First-principles data

PBEsol+DMFT run on LaMoSbO6 [P312] finished: largest lasting moment of a d shell in the paramagnet = 0.047 μB, largest instantaneous moment of a d shell = 1.606 μB
MACE-MPA-0 (machine-learned potential) run on Mo3Te2S2 [C2/m, monoclinic] finished: energy of formation = -0.3 eV/atom
HSE06+D3 run on C8H7ClO2Ru [P-1] finished: lattice constant a = 6.851 Å, lattice constant b = 7.665 Å, lattice constant c = 9.500 Å, density = 1.980 g/cm³, mean distance to the nearest neighbour = 1.224 Å, shortest distance from C to its first shell of neighbours = 1.077 Å
GGA-PBEsol run on Sn3Sb [I-42d, tetragonal] finished: energy of formation = 0.0 eV/atom
HSE06+D3(BJ) run on C6H4BCl3N2Se [C2/m, monoclinic], under an applied pressure of 3 GPa (remark: doubtful) finished: hole mass (harmonic mean over directions) = 1.754 m_e
HSE12 run on KNbS3 [Pm-3m] finished: computed band gap = 0.0 eV
MACE-MPA-0 (machine-learned potential) run on Cs5AuO2S [P4/mmm, tetragonal] finished: volume = 38 Å³/atom
LDA run on KVN2 [Fd-3m, cubic] finished: volume = 17 Å³/atom